crystal  space group  case  method  D(E) averaged from about 0.2 eV below to about 0.2 eV above E_F [states/eV per atom]
ordered Pt2Ge0.5Si0.5  P-6m2, #187  under an applied pressure of 2.5 GPa  WC  0.461